First-principles data

r²SCAN+rVV10 run on BiCuMo₂O₈ in #82 finished: magnetic moment = 0.00 μB per atom